Simulation summary

magnesium germanium arsenide (Pna21, no. 33) by SevenNet-l3i5 (machine-learned potential) → mean atomic volume 25.6 Å³ per atom
AuCuSn2 (P-3m1, no. 164) by PBEsol → mean atomic volume 20.4 Å³ per atom